Simulation summary

## monoclinic Ga₆NP₃As₂ (space group Pm, No. 6), neutral P on the As site (site 2 of 2), relative to the pure elements, supercell of 24 atoms
HSE06 results
remark: doubtful: it includes the strain energy of another functional's geometry
E_form: -0.23 eV

## rhombohedral Ga₃Al₄P₇ (space group R3, No. 146), neutral vacancy on the P sublattice (next to 2 Al and 2 Ga), relative to the pure elements, supercell of 28 atoms
r²SCAN results
E_form: 4.34 eV

## triclinic ordered Sn₀.₅Ge₀.₁₂₅Si₀.₃₇₅ (space group P1, No. 1), neutral vacancy on the Ge sublattice, relative to the pure elements, supercell of 32 atoms
r²SCAN results
E_form: 1.24 eV

## tetragonal Y₅IrZn₄ (space group P4/mmm, No. 123), neutral Ir on the Zn site (14-fold site), relative to the pure elements, supercell of 40 atoms
r²SCAN results
E_form: -1.14 eV